Simulation summary

Within r²SCAN+rVV10, fluorinated monoclinic-phase ZrO2(001), 7.5 bridging F per nm², after adsorbing 1.9 HF per nm² (surface area of 1.07 nm² per cell) (remark: from a provisional projection) is found to have a ⟨ICOHP⟩ of intact O–Zr back bonds, before modification, surface O sites taking up 1 added H of -6.77 eV and a final-state average ICOHP of the unbroken back bonds to Zr of surface O atoms having 1 added H neighbours of -4.42 eV.